Crystal  Space group  System  Functional  Phonon thermal conductivity in the a direction inside one 100 nm grain [W/m·K]  Grain-interior phonon thermal conductivity parallel to b at 100 nm grain size [W/m·K]  κL along c in a single 100 nm grain [W/m·K]
BaYCuTe₃  No. 63  300 K  r2SCAN+rVV10  2.0  0.67  1.1